Relaxed structures from a DFT study of the ligand transfer F* + Zn(acac)2 → acac* + ZnF(acac), which hands acac to a top Zn atom (originally bonded to 4 F and 1 O) on fluorinated wurtzite ZnO(10-10), with 11.9 F per nm²

They can include metastable forms and reference structures, such as a clean host or a free molecule. Learned potentials proposed many of the starting structures, and made any amorphous part.

A slab (C10F32H14O52Zn65), relaxed in r2SCAN+rVV10 with the first 72 atoms held:
173
Lattice="12.232 0 0 -5.4269 10.9622 0 0 0 32.5" pbc="T T F"
F 7.604 2.604 6
F 3.189 5.344 6
F -1.225 8.085 6
F 6.592 10.825 6
F 5.708 0.108 6.566
F 1.293 2.848 6.566
F 9.11 5.589 6.566
F 4.696 8.329 6.566
Zn 0.763 1.065 7.164
Zn 8.58 3.806 7.164
Zn 4.166 6.546 7.164
Zn -0.249 9.287 7.164
Zn 6.806 1.475 7.353
Zn 2.391 4.216 7.353
Zn -2.023 6.957 7.353
Zn 5.794 9.697 7.353
O 2.419 0.333 7.753
O 10.237 3.073 7.753
O 5.822 5.814 7.753
O 1.407 8.554 7.753
F 8.484 0.379 7.923
F 4.069 3.119 7.923
F -0.345 5.86 7.923
F 7.472 8.6 7.923
O 11.643 0.29 8.563
Zn 10.093 1.431 8.645
O 7.228 3.031 8.563
Zn 5.678 4.171 8.645
O 2.813 5.771 8.563
Zn 1.264 6.912 8.645
O -1.601 8.512 8.563
Zn -3.151 9.652 8.645
Zn 3.641 1.34 8.679
Zn -0.774 4.081 8.679
Zn 7.043 6.822 8.679
Zn 2.629 9.562 8.679
F 5.519 0.695 8.988
F 1.105 3.436 8.988
F 8.922 6.176 8.988
F 4.507 8.917 8.988
Zn 12.2 0.006 10.413
Zn 7.785 2.747 10.413
Zn 3.371 5.487 10.413
Zn -1.044 8.228 10.413
O 9.46 1.704 10.505
O 5.045 4.444 10.505
O 0.63 7.185 10.505
O -3.784 9.925 10.505
O 3.331 1.725 10.573
O -1.083 4.466 10.573
O 6.734 7.206 10.573
O 2.319 9.947 10.573
Zn 6.114 0.017 10.766
Zn 1.699 2.757 10.766
Zn -2.716 5.498 10.766
Zn 5.102 8.238 10.766
Zn 9.171 0.023 11.44
Zn 10.832 2.724 11.447
Zn 4.756 2.763 11.44
Zn 0.342 5.504 11.44
Zn 6.417 5.465 11.447
Zn -4.073 8.244 11.44
Zn 2.002 8.205 11.447
Zn -2.412 10.946 11.447
O 0.27 1.677 11.48
O 6.446 1.766 11.519
O 8.087 4.417 11.48
O 2.031 4.507 11.519
O -2.384 7.247 11.519
O 3.673 7.158 11.48
O -0.742 9.898 11.48
O 5.433 9.988 11.519
O 2.473 0.305 13.338
O 8.626 0.347 13.291
Zn 0.81 1.366 13.346
O 4.22 3.14 13.307
O -0.143 5.839 13.332
O 5.88 5.773 13.332
Zn 4.198 6.811 13.343
O 1.476 8.503 13.322
O 7.627 8.574 13.295
Zn -0.173 9.57 13.339
Zn 6.992 1.433 13.385
O 10.316 3.037 13.364
Zn 8.62 4.066 13.354
Zn 2.537 4.162 13.399
Zn -1.812 6.874 13.365
Zn 5.984 9.639 13.356
Zn 7.357 6.809 14.036
Zn 3.919 1.379 14.05
Zn 2.875 9.593 14.105
O 5.562 0.358 14.209
Zn -0.525 4.133 14.155
O 9.007 5.802 14.228
O 4.549 8.583 14.184
O 11.661 0.374 14.307
O 1.116 3.073 14.32
O 2.827 5.841 14.332
O -1.523 8.549 14.291
Zn -3.208 9.541 14.331
Zn 9.945 1.354 14.389
O 7.272 3.088 14.351
Zn 5.589 4.101 14.408
Zn 1.146 6.885 14.451
F 3.406 2.028 15.858
F 6.712 7.251 15.858
F 2.048 9.88 15.891
F -1.006 4.879 15.969
Zn 4.948 8.173 16.031
Zn 5.805 0.037 16.13
O 9.212 1.401 16.146
O -3.867 9.698 16.122
Zn -5.321 10.937 16.052
Zn 1.514 2.733 16.192
Zn 7.963 2.803 16.241
Zn 9.324 5.463 16.151
Zn 3.502 5.582 16.171
Zn -0.969 8.416 16.187
O 5.043 4.428 16.254
O 0.613 7.296 16.296
F 1.895 4.543 16.827
F -2.552 7.282 16.848
F 6.285 1.767 16.94
F 5.398 9.905 16.878
O 8.047 4.485 17.042
O 3.75 7.224 17.03
O -1.031 10.131 16.966
O 0.993 1.234 17.224
Zn 2.731 0.004 17.466
Zn 9.195 0.114 17.499
Zn 4.678 2.926 17.504
Zn 6.398 5.3 17.539
Zn 2.109 8.077 17.482
Zn 8.025 8.34 17.465
Zn 0.279 5.758 17.551
F -0.165 3.671 18.181
F 6.962 7.015 18.337
F 2.692 9.768 18.343
F 3.566 1.663 18.382
Zn -0.128 1.701 18.666
H -0.933 8.582 18.679
F 10.399 0.904 18.831
F 5.48 4.124 18.831
F 1.531 6.704 18.765
F -3.614 9.703 18.753
O -1.177 5.887 18.905
C -1.721 6.815 19.639
C -1.084 8.157 19.675
Zn -0.848 4.192 20.052
H -0.091 8.024 20.116
H 1.805 0.457 20.173
H -1.667 8.866 20.256
C -2.842 6.533 20.403
O 0.144 2.433 20.469
O 9.506 4.152 20.458
H 6.889 4.525 20.53
C 8.873 5.24 20.652
H -3.367 7.371 20.842
H 2.8 6.437 20.87
C 1.358 2.399 20.977
C 1.957 1.038 21.086
C 7.503 5.099 21.23
O 0.396 5.199 21.164
H 3.022 1.076 21.305
C 2.046 3.508 21.415
C 1.574 4.846 21.444
H 7.029 6.062 21.408
H 3.059 3.341 21.754
C 2.525 5.941 21.807
H 1.44 0.498 21.886
H 7.555 4.522 22.157
H 3.425 5.578 22.297
H 2.018 6.681 22.427

A slab (C10F32H14O52Zn65), relaxed in r2SCAN+rVV10 with the first 72 atoms held:
173
Lattice="12.232 0 0 -5.4269 10.9622 0 0 0 32.5" pbc="T T F"
F 7.604 2.604 6
F 3.189 5.344 6
F -1.225 8.085 6
F 6.592 10.825 6
F 5.708 0.108 6.566
F 1.293 2.848 6.566
F 9.11 5.589 6.566
F 4.696 8.329 6.566
Zn 0.763 1.065 7.164
Zn 8.58 3.806 7.164
Zn 4.166 6.546 7.164
Zn -0.249 9.287 7.164
Zn 6.806 1.475 7.353
Zn 2.391 4.216 7.353
Zn -2.023 6.957 7.353
Zn 5.794 9.697 7.353
O 2.419 0.333 7.753
O 10.237 3.073 7.753
O 5.822 5.814 7.753
O 1.407 8.554 7.753
F 8.484 0.379 7.923
F 4.069 3.119 7.923
F -0.345 5.86 7.923
F 7.472 8.6 7.923
O 11.643 0.29 8.563
Zn 10.093 1.431 8.645
O 7.228 3.031 8.563
Zn 5.678 4.171 8.645
O 2.813 5.771 8.563
Zn 1.264 6.912 8.645
O -1.601 8.512 8.563
Zn -3.151 9.652 8.645
Zn 3.641 1.34 8.679
Zn -0.774 4.081 8.679
Zn 7.043 6.822 8.679
Zn 2.629 9.562 8.679
F 5.519 0.695 8.988
F 1.105 3.436 8.988
F 8.922 6.176 8.988
F 4.507 8.917 8.988
Zn 12.2 0.006 10.413
Zn 7.785 2.747 10.413
Zn 3.371 5.487 10.413
Zn -1.044 8.228 10.413
O 9.46 1.704 10.505
O 5.045 4.444 10.505
O 0.63 7.185 10.505
O -3.784 9.925 10.505
O 3.331 1.725 10.573
O -1.083 4.466 10.573
O 6.734 7.206 10.573
O 2.319 9.947 10.573
Zn 6.114 0.017 10.766
Zn 1.699 2.757 10.766
Zn -2.716 5.498 10.766
Zn 5.102 8.238 10.766
Zn 9.171 0.023 11.44
Zn 10.832 2.724 11.447
Zn 4.756 2.763 11.44
Zn 0.342 5.504 11.44
Zn 6.417 5.465 11.447
Zn -4.073 8.244 11.44
Zn 2.002 8.205 11.447
Zn -2.412 10.946 11.447
O 0.27 1.677 11.48
O 6.446 1.766 11.519
O 8.087 4.417 11.48
O 2.031 4.507 11.519
O -2.384 7.247 11.519
O 3.673 7.158 11.48
O -0.742 9.898 11.48
O 5.433 9.988 11.519
O 2.494 0.278 13.338
O 8.664 0.382 13.317
Zn 0.807 1.292 13.321
O 10.288 3.039 13.326
O 4.255 3.136 13.313
O 5.877 5.78 13.343
O -0.156 5.865 13.312
O 7.643 8.609 13.31
Zn -0.213 9.533 13.342
Zn 6.999 1.425 13.37
Zn 8.611 4.083 13.353
Zn 2.582 4.169 13.377
Zn 4.195 6.826 13.356
Zn -1.835 6.885 13.379
O 1.477 8.513 13.351
Zn 5.956 9.619 13.386
Zn 3.929 1.373 14.02
Zn -0.478 4.096 14.005
Zn 7.302 6.865 14.067
Zn 2.876 9.614 14.104
O 5.565 0.337 14.176
O 1.151 3.049 14.16
O 8.947 5.835 14.216
O 4.519 8.572 14.248
O 11.675 0.337 14.32
O 7.262 3.084 14.343
O 2.849 5.83 14.341
O -1.547 8.541 14.348
Zn 10.005 1.376 14.399
Zn 5.579 4.12 14.438
Zn -3.221 9.565 14.407
Zn 1.164 6.86 14.454
F 3.357 1.963 15.835
F -1.14 4.68 15.789
F 6.673 7.495 15.855
F 2.284 10.28 15.902
Zn 1.462 2.599 16.027
Zn 9.252 5.464 16.112
Zn 0.402 10.946 16.068
Zn 0.102 0.062 16.158
Zn 7.914 2.799 16.193
Zn 3.443 5.555 16.218
Zn 4.773 8.2 16.155
Zn -0.908 8.282 16.233
O -3.799 9.861 16.239
O 9.489 1.683 16.257
O 5.004 4.407 16.286
O 0.579 7.097 16.296
F 1.876 4.38 16.698
F 6.273 1.757 16.852
F -2.571 7.234 16.895
F 5.373 9.94 16.865
O -0.843 9.981 17.013
O 0.274 1.687 17.088
O 8.04 4.458 17.054
O 3.593 7.181 17.121
Zn 0.203 5.476 17.287
Zn 7.968 8.323 17.432
Zn 9.174 0.16 17.459
Zn 4.602 2.84 17.468
Zn 10.86 2.482 17.645
Zn 6.38 5.176 17.642
Zn -2.49 10.671 17.645
Zn 2.072 7.9 18.011
F -0.935 4.263 18.238
F 3.519 1.479 18.298
F 6.93 6.944 18.295
F 3.044 9.641 18.332
F 1.437 6.025 18.675
H 0.974 10.948 18.659
F 9.899 1.325 18.846
F 5.501 3.902 18.829
F -3.546 9.515 18.804
O 0.7 8.362 19.337
C 0.775 10.746 19.711
H 1.297 2.185 19.945
C 0.141 9.402 19.871
H 5.573 0.574 20.115
H 4.952 7.017 20.104
H 1.741 10.744 20.221
Zn 0.673 6.479 20.549
C -1.027 9.289 20.613
O -1.179 6.922 20.787
C 1.735 2.471 20.907
H 3.954 3.922 20.921
H -3.717 7.521 20.881
C -1.679 8.079 20.936
H -1.498 10.205 20.941
H 2.703 1.985 21.006
C 1.828 3.969 20.966
O 0.713 4.581 20.993
C 3.096 4.577 20.969
H 5.499 5.596 21.021
C 3.363 5.951 21.022
C 4.789 6.419 21.006
O 2.49 6.889 21.068
C -3.058 8.117 21.517
H -3.454 9.126 21.591
H 1.053 2.121 21.684
H 4.963 7.081 21.856
H -3.046 7.64 22.499

A slab (C5F31H7O50Zn64), relaxed in r2SCAN+rVV10 with the first 72 atoms held:
157
Lattice="12.232 0 0 -5.4269 10.9622 0 0 0 32.5" pbc="T T F"
F 7.604 2.604 6
F 3.189 5.344 6
F -1.225 8.085 6
F 6.592 10.825 6
F 5.708 0.108 6.566
F 1.293 2.848 6.566
F 9.11 5.589 6.566
F 4.696 8.329 6.566
Zn 0.763 1.065 7.164
Zn 8.58 3.806 7.164
Zn 4.166 6.546 7.164
Zn -0.249 9.287 7.164
Zn 6.806 1.475 7.353
Zn 2.391 4.216 7.353
Zn -2.023 6.957 7.353
Zn 5.794 9.697 7.353
O 2.419 0.333 7.753
O 10.237 3.073 7.753
O 5.822 5.814 7.753
O 1.407 8.554 7.753
F 8.484 0.379 7.923
F 4.069 3.119 7.923
F -0.345 5.86 7.923
F 7.472 8.6 7.923
O 11.643 0.29 8.563
Zn 10.093 1.431 8.645
O 7.228 3.031 8.563
Zn 5.678 4.171 8.645
O 2.813 5.771 8.563
Zn 1.264 6.912 8.645
O -1.601 8.512 8.563
Zn -3.151 9.652 8.645
Zn 3.641 1.34 8.679
Zn -0.774 4.081 8.679
Zn 7.043 6.822 8.679
Zn 2.629 9.562 8.679
F 5.519 0.695 8.988
F 1.105 3.436 8.988
F 8.922 6.176 8.988
F 4.507 8.917 8.988
Zn 12.2 0.006 10.413
Zn 7.785 2.747 10.413
Zn 3.371 5.487 10.413
Zn -1.044 8.228 10.413
O 9.46 1.704 10.505
O 5.045 4.444 10.505
O 0.63 7.185 10.505
O -3.784 9.925 10.505
O 3.331 1.725 10.573
O -1.083 4.466 10.573
O 6.734 7.206 10.573
O 2.319 9.947 10.573
Zn 6.114 0.017 10.766
Zn 1.699 2.757 10.766
Zn -2.716 5.498 10.766
Zn 5.102 8.238 10.766
Zn 9.171 0.023 11.44
Zn 10.832 2.724 11.447
Zn 4.756 2.763 11.44
Zn 0.342 5.504 11.44
Zn 6.417 5.465 11.447
Zn -4.073 8.244 11.44
Zn 2.002 8.205 11.447
Zn -2.412 10.946 11.447
O 0.27 1.677 11.48
O 6.446 1.766 11.519
O 8.087 4.417 11.48
O 2.031 4.507 11.519
O -2.384 7.247 11.519
O 3.673 7.158 11.48
O -0.742 9.898 11.48
O 5.433 9.988 11.519
O 2.49 0.299 13.344
O 8.653 0.366 13.307
Zn 0.806 1.328 13.341
O 10.281 3.015 13.304
O 4.249 3.128 13.307
Zn 8.626 4.077 13.349
O -0.194 5.832 13.307
O 5.885 5.797 13.339
Zn 4.2 6.828 13.345
O 7.656 8.622 13.312
Zn 6.994 1.412 13.375
Zn 2.58 4.163 13.371
Zn -1.84 6.903 13.384
O 1.463 8.487 13.363
Zn -0.217 9.54 13.353
Zn 5.983 9.651 13.374
Zn 3.943 1.364 14.041
Zn 7.334 6.865 14.048
Zn -0.529 4.096 14.063
Zn 2.868 9.599 14.094
O 5.576 0.327 14.221
O 1.143 3.093 14.192
O 8.963 5.824 14.226
O 4.537 8.585 14.208
O 11.677 0.353 14.342
O 7.263 3.082 14.326
O 2.85 5.834 14.342
Zn 9.983 1.373 14.392
Zn 5.592 4.117 14.395
Zn 1.134 6.813 14.438
O -1.562 8.559 14.357
Zn -3.233 9.594 14.434
F 3.345 2.01 15.83
F -1.367 4.282 15.839
F 6.763 7.534 15.84
F 2.346 10.28 15.894
Zn 1.473 2.702 16.06
Zn 9.258 5.458 16.129
Zn 4.886 8.252 16.075
Zn 0.47 10.906 16.124
Zn 0.084 0.135 16.202
O 9.43 1.699 16.225
Zn 7.874 2.84 16.191
O 5.036 4.405 16.236
Zn 3.502 5.583 16.17
O 0.39 6.869 16.21
Zn -0.895 8.247 16.236
O -3.817 9.922 16.271
F 6.27 1.749 16.896
F 2.014 4.411 16.92
F -2.598 7.236 16.894
F 5.319 9.995 16.921
O -0.798 9.935 17.038
O 0.242 1.79 17.074
O 8.004 4.485 17.083
O 3.827 7.168 17.116
Zn 4.605 2.864 17.438
Zn 9.135 0.237 17.503
Zn 10.813 2.662 17.475
Zn 8.003 8.351 17.467
Zn 6.34 5.242 17.615
Zn 0.476 5.64 17.614
Zn -2.444 10.685 17.616
F 3.515 1.501 18.274
F -0.831 4.411 18.269
F 6.89 7.003 18.3
F 2.761 9.826 18.412
Zn 2.943 7.893 18.603
F 9.921 1.489 18.775
F 5.312 4.066 18.81
F -3.389 9.469 18.821
O 1.711 6.298 19.086
H 1.563 3.592 19.221
C 2.127 5.483 20.039
C 1.432 4.168 20.142
H 0.358 4.315 20.269
O 3.838 7.944 20.299
C 3.143 5.762 20.932
H 1.818 3.577 20.967
C 3.938 6.926 21.04
H 3.367 4.972 21.634
H 5.965 6.809 21.594
C 5.004 6.981 22.088
H 5.039 7.981 22.519
H 4.872 6.232 22.864

A slab (C10F32H14O52Zn65), relaxed in r2SCAN+rVV10 with the first 72 atoms held:
173
Lattice="12.232 0 0 -5.4269 10.9622 0 0 0 32.5" pbc="T T F"
F 7.604 2.604 6
F 3.189 5.344 6
F -1.225 8.085 6
F 6.592 10.825 6
F 5.708 0.108 6.566
F 1.293 2.848 6.566
F 9.11 5.589 6.566
F 4.696 8.329 6.566
Zn 0.763 1.065 7.164
Zn 8.58 3.806 7.164
Zn 4.166 6.546 7.164
Zn -0.249 9.287 7.164
Zn 6.806 1.475 7.353
Zn 2.391 4.216 7.353
Zn -2.023 6.957 7.353
Zn 5.794 9.697 7.353
O 2.419 0.333 7.753
O 10.237 3.073 7.753
O 5.822 5.814 7.753
O 1.407 8.554 7.753
F 8.484 0.379 7.923
F 4.069 3.119 7.923
F -0.345 5.86 7.923
F 7.472 8.6 7.923
O 11.643 0.29 8.563
Zn 10.093 1.431 8.645
O 7.228 3.031 8.563
Zn 5.678 4.171 8.645
O 2.813 5.771 8.563
Zn 1.264 6.912 8.645
O -1.601 8.512 8.563
Zn -3.151 9.652 8.645
Zn 3.641 1.34 8.679
Zn -0.774 4.081 8.679
Zn 7.043 6.822 8.679
Zn 2.629 9.562 8.679
F 5.519 0.695 8.988
F 1.105 3.436 8.988
F 8.922 6.176 8.988
F 4.507 8.917 8.988
Zn 12.2 0.006 10.413
Zn 7.785 2.747 10.413
Zn 3.371 5.487 10.413
Zn -1.044 8.228 10.413
O 9.46 1.704 10.505
O 5.045 4.444 10.505
O 0.63 7.185 10.505
O -3.784 9.925 10.505
O 3.331 1.725 10.573
O -1.083 4.466 10.573
O 6.734 7.206 10.573
O 2.319 9.947 10.573
Zn 6.114 0.017 10.766
Zn 1.699 2.757 10.766
Zn -2.716 5.498 10.766
Zn 5.102 8.238 10.766
Zn 9.171 0.023 11.44
Zn 10.832 2.724 11.447
Zn 4.756 2.763 11.44
Zn 0.342 5.504 11.44
Zn 6.417 5.465 11.447
Zn -4.073 8.244 11.44
Zn 2.002 8.205 11.447
Zn -2.412 10.946 11.447
O 0.27 1.677 11.48
O 6.446 1.766 11.519
O 8.087 4.417 11.48
O 2.031 4.507 11.519
O -2.384 7.247 11.519
O 3.673 7.158 11.48
O -0.742 9.898 11.48
O 5.433 9.988 11.519
O 2.474 0.276 13.345
O 8.653 0.395 13.31
Zn 0.798 1.312 13.34
O 10.314 3.024 13.337
O 4.246 3.123 13.315
O -0.174 5.846 13.343
O 5.914 5.779 13.345
Zn 4.257 6.846 13.331
O 1.471 8.523 13.33
O 7.646 8.592 13.322
Zn -0.203 9.551 13.332
Zn 6.971 1.413 13.376
Zn 8.619 4.045 13.35
Zn 2.589 4.189 13.359
Zn -1.86 6.873 13.392
Zn 5.983 9.634 13.382
Zn 3.91 1.365 14.031
O 1.169 3.062 14.147
Zn -0.49 4.101 14.1
Zn 7.385 6.819 14.062
Zn 2.869 9.617 14.066
O 5.554 0.332 14.223
O 4.522 8.605 14.209
O 7.239 3.073 14.339
O 8.987 5.747 14.25
O 2.893 5.869 14.272
O -1.585 8.59 14.266
O 11.687 0.335 14.371
Zn 10.002 1.364 14.385
Zn 5.563 4.125 14.431
Zn 1.185 6.848 14.419
Zn -3.267 9.586 14.444
F 6.639 7.505 15.795
F 3.397 1.871 15.884
F 2.282 10.264 15.879
Zn 1.619 2.873 16.028
F -1.239 4.409 15.961
Zn 4.777 8.191 16.088
Zn -1.023 8.322 16.133
Zn 0.342 10.943 16.121
Zn 0.118 0.083 16.216
O 9.449 1.682 16.246
Zn 7.835 2.776 16.187
F 1.441 4.854 16.212
Zn 9.254 5.423 16.234
Zn 3.4 5.56 16.178
O 0.574 7.283 16.22
O 4.932 4.402 16.258
F -2.808 7.367 16.345
O -3.826 9.857 16.326
F 6.201 1.748 16.904
F 5.292 9.959 16.885
O 0.402 1.785 16.991
O 7.98 4.404 17.103
O 3.546 7.225 17.053
O -0.75 9.88 17.151
Zn 10.86 2.513 17.437
Zn 0.09 5.651 17.448
Zn 7.888 8.224 17.358
Zn 9.081 0.136 17.456
Zn 4.448 2.796 17.545
Zn 1.901 8.081 17.5
Zn 6.277 5.101 17.591
F 2.581 3.474 17.847
Zn -2.488 10.381 17.793
O -1.719 5.995 18.195
F 6.738 6.913 18.221
F 2.578 9.756 18.322
F 3.41 1.2 18.449
F -0.277 3.845 18.386
F 10.059 1.241 18.739
F -3.084 8.757 18.742
Zn 1.385 2.069 18.75
F 5.455 3.84 18.837
O 0.938 6.865 18.831
O 0.893 0.159 19.119
H 5.846 9.32 19.389
H 8.717 4.79 19.525
C -1.86 6.114 19.457
H 8.32 6.471 19.827
C 9.061 5.694 20.03
C 0.39 7.082 19.989
H 7.27 8.694 20.213
C -5.113 10.807 20.221
C -0.881 6.648 20.324
C 6.486 9.452 20.266
H 1.499 8.8 20.531
O 1.328 2.647 20.57
C 1.239 7.828 20.962
H 9.118 5.536 21.105
H 2.176 7.286 21.109
H 5.893 9.298 21.165
C 0.245 0.667 21.35
H -1.186 6.79 21.352
C 0.748 1.97 21.478
H 0.742 7.979 21.917
H 11.963 0.261 22.21
H 0.008 3.587 22.632
C 0.602 2.684 22.791
H 1.588 3.008 23.129
H 0.135 2.07 23.557

A slab (C10F32H14O52Zn65), relaxed in r2SCAN+rVV10 with the first 72 atoms held:
173
Lattice="12.232 0 0 -5.4269 10.9622 0 0 0 32.5" pbc="T T F"
F 7.604 2.604 6
F 3.189 5.344 6
F -1.225 8.085 6
F 6.592 10.825 6
F 5.708 0.108 6.566
F 1.293 2.848 6.566
F 9.11 5.589 6.566
F 4.696 8.329 6.566
Zn 0.763 1.065 7.164
Zn 8.58 3.806 7.164
Zn 4.166 6.546 7.164
Zn -0.249 9.287 7.164
Zn 6.806 1.475 7.353
Zn 2.391 4.216 7.353
Zn -2.023 6.957 7.353
Zn 5.794 9.697 7.353
O 2.419 0.333 7.753
O 10.237 3.073 7.753
O 5.822 5.814 7.753
O 1.407 8.554 7.753
F 8.484 0.379 7.923
F 4.069 3.119 7.923
F -0.345 5.86 7.923
F 7.472 8.6 7.923
O 11.643 0.29 8.563
Zn 10.093 1.431 8.645
O 7.228 3.031 8.563
Zn 5.678 4.171 8.645
O 2.813 5.771 8.563
Zn 1.264 6.912 8.645
O -1.601 8.512 8.563
Zn -3.151 9.652 8.645
Zn 3.641 1.34 8.679
Zn -0.774 4.081 8.679
Zn 7.043 6.822 8.679
Zn 2.629 9.562 8.679
F 5.519 0.695 8.988
F 1.105 3.436 8.988
F 8.922 6.176 8.988
F 4.507 8.917 8.988
Zn 12.2 0.006 10.413
Zn 7.785 2.747 10.413
Zn 3.371 5.487 10.413
Zn -1.044 8.228 10.413
O 9.46 1.704 10.505
O 5.045 4.444 10.505
O 0.63 7.185 10.505
O -3.784 9.925 10.505
O 3.331 1.725 10.573
O -1.083 4.466 10.573
O 6.734 7.206 10.573
O 2.319 9.947 10.573
Zn 6.114 0.017 10.766
Zn 1.699 2.757 10.766
Zn -2.716 5.498 10.766
Zn 5.102 8.238 10.766
Zn 9.171 0.023 11.44
Zn 10.832 2.724 11.447
Zn 4.756 2.763 11.44
Zn 0.342 5.504 11.44
Zn 6.417 5.465 11.447
Zn -4.073 8.244 11.44
Zn 2.002 8.205 11.447
Zn -2.412 10.946 11.447
O 0.27 1.677 11.48
O 6.446 1.766 11.519
O 8.087 4.417 11.48
O 2.031 4.507 11.519
O -2.384 7.247 11.519
O 3.673 7.158 11.48
O -0.742 9.898 11.48
O 5.433 9.988 11.519
O 2.46 0.264 13.326
O 8.669 0.377 13.326
Zn 0.775 1.296 13.33
O 4.239 3.148 13.297
Zn 8.65 4.087 13.341
O 5.889 5.788 13.334
O -0.164 5.867 13.32
O 7.653 8.601 13.319
Zn -0.184 9.524 13.321
Zn 7.015 1.423 13.358
O 10.312 3.019 13.362
Zn 2.55 4.157 13.372
Zn 4.204 6.826 13.351
Zn -1.829 6.918 13.402
O 1.496 8.514 13.353
Zn 5.947 9.594 13.382
Zn 3.877 1.391 13.97
O 5.524 0.362 14.104
Zn -0.5 4.124 14.079
Zn 7.324 6.849 14.086
Zn 2.887 9.613 14.13
O 1.127 3.047 14.186
O 8.973 5.826 14.207
O 11.634 0.329 14.299
O 7.31 3.073 14.326
O 2.82 5.838 14.283
O 4.514 8.556 14.269
Zn 5.625 4.095 14.373
O -1.459 8.561 14.413
Zn -3.175 9.532 14.386
Zn 9.966 1.367 14.469
Zn 1.143 6.865 14.466
F 3.355 1.873 15.822
F -1.117 4.767 15.879
F 6.689 7.474 15.864
F 2.206 10.35 15.876
Zn 5.763 0.069 15.965
Zn 1.451 2.598 16.049
Zn 3.426 5.473 16.098
Zn 9.266 5.486 16.141
Zn -5.349 10.88 16.076
Zn 7.943 2.846 16.195
O 5.015 4.386 16.185
Zn 4.77 8.185 16.189
O -3.731 9.851 16.217
O 0.682 7.1 16.345
Zn -0.832 8.286 16.344
O 9.461 1.651 16.365
F -2.629 7.36 16.602
F 6.2 1.847 16.715
F 1.843 4.39 16.672
F 5.302 9.943 16.802
O 7.949 4.538 17.008
O 0.519 1.43 17.108
O 3.805 6.962 17.162
O -0.744 10.064 17.16
Zn 4.601 2.922 17.429
Zn 6.272 5.342 17.515
Zn 0.127 5.483 17.517
Zn 8.043 8.341 17.453
Zn 8.907 0.167 17.642
Zn 11.033 2.112 17.63
Zn -2.584 10.832 17.557
Zn 2.122 7.587 17.823
F 2.981 9.384 18.16
F 3.543 1.563 18.284
F -0.639 3.794 18.252
F 6.979 7.001 18.315
O -1.28 6.371 18.606
H 8.181 3.124 18.812
F 5.354 4.131 18.771
F -3.35 9.503 18.779
Zn 0.365 10.191 18.832
O 7.16 0.649 18.935
F 10.23 0.886 18.878
O 1.547 5.834 18.894
F 0.736 8.365 18.957
C 6.98 1.634 19.775
C 8.036 2.685 19.806
C -1.22 6.336 19.872
H 8.985 2.234 20.102
C 1.215 5.836 20.149
H 8.897 6.288 20.108
O -0.778 10.73 20.265
H 7.773 3.49 20.487
H -2.585 7.831 20.469
C 5.892 1.767 20.63
C -0.074 5.998 20.63
C -2.469 6.748 20.588
C 4.794 0.904 20.813
H 2.966 4.82 20.791
H 3.02 6.559 20.989
H 2.852 1.668 21.052
C 2.369 5.685 21.089
H 5.869 2.684 21.2
H -2.448 6.508 21.649
C 3.67 1.339 21.7
H -0.197 5.976 21.704
H 2.056 5.591 22.126
H 3.303 0.489 22.275
H 3.946 2.159 22.359
